r2SCAN gives TlLa(SO4)2 [R-3m] a S–O nearest-neighbor distance of 1.48 Å, a La–O nearest-neighbor distance of 2.51 Å and a Tl–O nearest-neighbor distance of 3.14 Å.